Simulation summary

With SG4, we obtain for spinel MgGa2O4 (Fd-3m) a calculated bandgap energy of 3.27 eV.
With HISS, we obtain for the (010) surface of CdZn2Se3 (Cc) (18.4 Å film) a calculated bandgap energy of 2.66 eV.
Calculations on the (001) surface of SnGe2Si2 (C2/m) (11.0 Å film, hydrogen-capped) with DFT-PBEsol yield a calculated bandgap energy of 0.67 eV.
Calculations on Mg₄As₃P₅ (P1, triclinic) with DFT-HSE06 yield a calculated bandgap energy of 1.97 eV.
With r²SCAN+D3(BJ), we obtain for CuAsSe₂ (Pnma, orthorhombic) a calculated bandgap energy of 0.34 eV.
Calculations on the (010) face of orthorhombic cobalt diselenide (8.6 Å film) with DFT-PBEsol yield a calculated bandgap energy of 0.00 eV. Experiment gives bulk CoSe2 (phase not stated) a band gap of 0 eV (a metal, no gap).
With DFT-HSE06, we obtain for the (010) face of BiGaO₃ (Pmc2₁, orthorhombic) (11.8 Å film) a calculated bandgap energy of 2.47 eV.
Calculations on the (100) surface of Cs2VF4 (I4/mmm) (8.5 Å film) with DFT-r2SCAN (remark: not the ground state) yield a calculated bandgap energy of 0.94 eV.